r2SCAN on r2SCAN+rVV10 geometries gives a C atom (in C8H11O2Si; bonded to 2 C and Si) of the adsorbed product of the step O-H* + SiPh(OMe)3 → O-SiPh(OMe)2* + MeOH on hydroxylated (0001) surface of α-Al2O3 with a bridging OH density of 15.3 nm⁻² (coverage 0.73 per nm²) (remark: the product may have lower forms) a Bader charge of C (ground state) of -0.58 e, a Bader charge of C (with the core hole, counting its charge) of -1.47 e and an adsorbate's gain of Bader electrons with the core hole (which overstates the charge transfer) of 0.11.
r2SCAN on r2SCAN+rVV10 geometries gives a C atom (bonded to H and 2 C; C-C 1.35 to 1.49 Å; one of 2 alike) of gaseous cyclopentadiene (CpH) (isolated molecule) a Bader charge of C (ground state) of 0.06 e and a Bader charge of C (with the core hole, counting its charge) of -1.18 e.
r2SCAN predicts that C bound to the Ni vacancy in Ni2Si (Pnma) (the lowest of the inequivalent Ni sites, C next to 3 Ni and 3 Si) has a Bader charge of C of -1.95 e and a Bader volume of C of 11.2 Å³.
r2SCAN on r2SCAN+rVV10 geometries predicts that a C atom (bonded to 2 H and 2 C; one of 2 alike) of intact adsorbed (1,3-cyclohexadiene)(methylcyclopentadienyl)iridium on bare Ir(111) surface (coverage 0.98 per nm²) (remark: partly dissociated, with a bond stretched by over 18%; the hole is probably overscreened in this small cell; a charge-transfer final state, so the main line may lie higher) has a Bader charge of C (with the core hole, counting its charge) of -1.04 e and an adsorbate's gain of Bader electrons with the core hole (which overstates the charge transfer) of 0.81.
r2SCAN on r2SCAN+rVV10 geometries predicts that a C atom (in a molecule with no bond to the surface; bonded to N and 2 C) of intact adsorbed aniline on CH3-terminated amorphous SiO2 (4.1 Si-CH3 nm⁻²) (coverage 0.69 per nm²) (remark: one small patch, and a learned potential made the glass) has a Bader charge of C (ground state) of 0.41 e, a Bader charge of C (with the core hole, counting its charge) of -0.83 e and an adsorbate's gain of Bader electrons with the core hole (which overstates the charge transfer) of 0.08.
r2SCAN on r2SCAN+rVV10 geometries gives a C atom (bonded to 4 C) of intact adsorbed tBuCOOH on p(2×1)-O/Mo(110) (0.5 ML, threefold hollow) (coverage 0.89 per nm²) (remark: the hole is probably overscreened in this small cell) a Bader charge of C (with the core hole, counting its charge) of -0.98 e and an adsorbate's gain of Bader electrons with the core hole (which overstates the charge transfer) of 0.41.
r2SCAN on r2SCAN+rVV10 geometries gives a C atom (in C8H10O2Ru; bonded to O and Ru; C-O 1.19 Å, C-Ru 1.80 Å) of the adsorbed product of the step Ru(dmbd)(CO)3 → Ru(dmbd)(CO)2* + CO* (dmbd = 2,3-dimethylbutadiene) on bare TiN(100) (coverage 0.86 per nm²) (remark: the product may have lower forms) a Bader charge of C (ground state) of 0.80 e, a Bader charge of C (with the core hole, counting its charge) of 0.12 e and an adsorbate's gain of Bader electrons with the core hole (which overstates the charge transfer) of 0.83.
r2SCAN on r2SCAN+rVV10 geometries predicts that a C atom (bonded to 3 H and N; one of 4 alike) of intact adsorbed SiMe2(NMe2)2 on bare W(110) surface (coverage 0.88 per nm²) (remark: at best metastable, as a reacted form is lower) has a Bader charge of C (ground state) of 0.28 e, a Bader charge of C (with the core hole, counting its charge) of -0.85 e, an adsorbate's gain of Bader electrons with the core hole (which overstates the charge transfer) of 0.47 and a range of the initial-state C 1s shifts over the like atoms (highest less lowest) of 0.19 eV.
r2SCAN on r2SCAN+rVV10 geometries gives a C atom (in C2H5S; bonded to 3 H and C) of the adsorbed product of the step OH* + EtSH → SEt* + H2O on hexagonal La2O3(0001) hydroxylated to 10.0 OH groups/nm² (coverage 0.83 per nm²) (remark: one of several forms of this termination; the surface is metastable, as it has a lower form; the product may have lower forms; a little less sure, as it converged slowly) a Bader charge of C (with the core hole, counting its charge) of -1.07 e and an adsorbate's gain of Bader electrons with the core hole (which overstates the charge transfer) of 0.12.
r2SCAN on r2SCAN+rVV10 geometries predicts that a C atom (in C6H15NSi; bonded to 3 H and C; one of 4 alike) of reacted SiH3(NiPr2) (split into C6H15NSi (on Co) and 2 × H (on Co)) on bare Co(0001) surface (coverage 1.19 per nm²) (remark: other products may be lower) has a Bader charge of C (ground state) of -0.01 e.
r2SCAN (VASP) predicts that C_Si at the (4,4) quadruple Shockley stacking fault (4SSF) on (0001) in CSi (P6_3mc) (4H polytype, Zhdanov numbers counted towards the Si face, charge 0) has a Bader charge of C (on the site nearest the fault plane) of 0.1 e, a shortest C-C distance (on the site nearest the fault plane) of 1.679 Å, a displacement of C off its site (on the site nearest the fault plane) of 0.01 Å, a Bader charge of C (far from the fault) of 0.1 e, a shortest C-C distance (far from the fault) of 1.677 Å and a displacement of C off its site (far from the fault) of 0.01 Å.
r2SCAN on r2SCAN+rVV10 geometries predicts that a C atom (bonded to 3 H and N; 1.5 Å above the adsorbate-free surface's top heavy atom) of intact adsorbed Sn(NMe2)4 on Ru(0001) slab with an ordered (2×2) overlayer of O adatoms in threefold hcp positions (¼ monolayer) (coverage 0.99 per nm²) (remark: at best metastable, as a reacted form is lower; a bond of the surface opens) has a Bader charge of C (ground state) of 0.31 e, a Bader charge of C (with the core hole, counting its charge) of -0.77 e and an adsorbate's gain of Bader electrons with the core hole (which overstates the charge transfer) of 0.60.
r2SCAN on r2SCAN+rVV10 geometries predicts that a C atom (bonded to 2 H, C and Ga) of intact adsorbed GaEt3 on bare RuAl(110) (coverage 1.00 per nm²) (remark: partly dissociated, with a bond stretched by over 18%; at best metastable, as a reacted form is lower) has a Bader charge of C (ground state) of -0.31 e, a Bader charge of C (with the core hole, counting its charge) of -1.17 e and an adsorbate's gain of Bader electrons with the core hole (which overstates the charge transfer) of 0.62.
r2SCAN on r2SCAN+rVV10 geometries gives a C atom (in C3H9Si; bonded to 3 H and Si; one of 3 alike) of the adsorbed product of the step SiMe3(NMe2) → SiMe3* + NMe2* on clean MgO(100) (coverage 0.71 per nm²) (remark: the product may have lower forms) a Bader charge of C (ground state) of -0.81 e, a Bader charge of C (with the core hole, counting its charge) of -1.44 e, an adsorbate's gain of Bader electrons with the core hole (which overstates the charge transfer) of 0.12 and a range of the initial-state C 1s shifts over the like atoms (highest less lowest) of 0.05 eV.
r2SCAN on r2SCAN+rVV10 geometries predicts that a C atom (in C12H30HfN3; bonded to 2 H, N and C; one of 6 alike) of the adsorbed product of the step Si-H* + Hf(NEt2)4 → Si-Hf(NEt2)3* + HNEt2 on Si(100)-(2×1), with one H on each dimer atom (coverage 0.85 per nm²) (remark: the product may have lower forms) has a Bader charge of C (ground state) of 0.46 e, a Bader charge of C (with the core hole, counting its charge) of -0.72 e, an adsorbate's gain of Bader electrons with the core hole (which overstates the charge transfer) of 0.17 and a range of the initial-state C 1s shifts over the like atoms (highest less lowest) of 0.29 eV.
r2SCAN on r2SCAN+rVV10 geometries predicts that a C atom (in C4H11NSi; bonded to 2 H and Si, and to Si of the surface) of reacted SiMe3(NMe2) (split into C4H11NSi (on N and Si), H (on N) and CH3 (on Si)) on bare β-Si3N4 (0001) surface (coverage 0.67 per nm²) (remark: the surface is metastable, as it has a lower form; other products may be lower) has a Bader charge of C (ground state) of -1.30 e, a Bader charge of C (with the core hole, counting its charge) of -1.62 e and an adsorbate's gain of Bader electrons with the core hole (which overstates the charge transfer) of 0.30.
r2SCAN on r2SCAN+rVV10 geometries predicts that a C atom (bonded to 2 C; one of 2 alike) of gaseous 3-hexyne (isolated molecule) has a Bader charge of C (ground state) of -0.60 e and a Bader charge of C (with the core hole, counting its charge) of -1.28 e.
r2SCAN on r2SCAN+rVV10 geometries predicts that a C atom (bonded to 3 H and C; one of 2 alike) of intact adsorbed acetylacetone (enol) on bare Cu(111) surface (coverage 1.14 per nm²) has a Bader charge of C (ground state) of -0.05 e, a Bader charge of C (with the core hole, counting its charge) of -1.14 e, an adsorbate's gain of Bader electrons with the core hole (which overstates the charge transfer) of 0.55 and a range of the initial-state C 1s shifts over the like atoms (highest less lowest) of 0.17 eV.
r2SCAN on r2SCAN+rVV10 geometries gives a C atom (bonded to H and 2 C; 3.3 Å above the adsorbate-free surface's top heavy atom) of intact adsorbed pyridine on bare TiSi2 (001) substrate (C54 phase) (coverage 0.64 per nm²) (remark: the thin slab distorts; the surface is metastable, as it has a lower form) a Bader charge of C (ground state) of 0.02 e, a Bader charge of C (with the core hole, counting its charge) of -1.27 e and an adsorbate's gain of Bader electrons with the core hole (which overstates the charge transfer) of 0.81.
r2SCAN on r2SCAN+rVV10 geometries gives a C atom (bonded to H and 2 C; C-C 1.38 to 1.41 Å; the lower in binding energy of 2 such) of gaseous benzotriazole (isolated molecule) a Bader charge of C (ground state) of -0.05 e and a Bader charge of C (with the core hole, counting its charge) of -1.23 e.
r2SCAN on r2SCAN+rVV10 geometries gives a C atom (bonded to 2 H, N and C; one of 2 alike) of gaseous tetramethylethylenediamine (tmeda) (isolated molecule) a Bader charge of C (ground state) of 0.39 e and a Bader charge of C (with the core hole, counting its charge) of -0.71 e.
r2SCAN on r2SCAN+rVV10 geometries predicts that a C atom (bonded to 3 H and Zn, and to Ni of the surface) of intact adsorbed ZnMe2 on pristine NiSi(010) in the Pnma setting with b as the smallest lattice parameter (coverage 0.89 per nm²) (remark: the thin slab distorts; the surface is metastable, as it has a lower form; at best metastable, as a reacted form is lower) has a Bader charge of C (ground state) of -0.49 e, a Bader charge of C (with the core hole, counting its charge) of -1.24 e and an adsorbate's gain of Bader electrons with the core hole (which overstates the charge transfer) of 0.55.
r2SCAN on r2SCAN+rVV10 geometries gives a C atom (bonded to H and 3 F) of intact adsorbed CHF3 on hydroxylated monoclinic HfO2(-111), with 2.3 terminal OH and 2.3 bridging OH per nm² (coverage 0.76 per nm²) (remark: less sure, as electrons probably drifted into a level that the hole pulls down) a Bader charge of C (with the core hole, counting its charge) of 0.87 e and an adsorbate's gain of Bader electrons with the core hole (which overstates the charge transfer) of 0.13.
r2SCAN on r2SCAN+rVV10 geometries predicts that a C atom (bonded to 3 H and C; one of 2 alike) of gaseous isopropylamine (iPrNH2) (isolated molecule) has a Bader charge of C (ground state) of -0.02 e and a Bader charge of C (with the core hole, counting its charge) of -1.10 e.
r2SCAN on r2SCAN+rVV10 geometries gives a C atom (in C9H24N3Zr; bonded to 3 H and C; one of 3 alike) of the adsorbed product of the step O-H* + Zr(NEtMe)4 → O-Zr(NEtMe)3* + HNEtMe on ZrO2(-111) (monoclinic, hydroxylated, bridging OH at 4.5 nm⁻²) (coverage 0.75 per nm²) (remark: the product may have lower forms) a Bader charge of C (ground state) of -0.02 e, a Bader charge of C (with the core hole, counting its charge) of -1.12 e, an adsorbate's gain of Bader electrons with the core hole (which overstates the charge transfer) of 0.13 and a range of the initial-state C 1s shifts over the like atoms (highest less lowest) of 0.35 eV.
r2SCAN on r2SCAN+rVV10 geometries predicts that a C atom (bonded to O and 2 C; one of 6 alike) of gaseous tris(acetylacetonato)gallium (Ga(acac)3) (isolated molecule) has a Bader charge of C (ground state) of 0.70 e and a Bader charge of C (with the core hole, counting its charge) of -0.36 e.
r2SCAN on r2SCAN+rVV10 geometries predicts that a C atom (bonded to H, 2 N and Y; one of 3 alike) of gaseous tris(N,N'-diisopropylformamidinato)yttrium (Y(iPr-fmd)3) (isolated molecule) has a Bader charge of C (ground state) of 1.24 e and a Bader charge of C (with the core hole, counting its charge) of -0.20 e.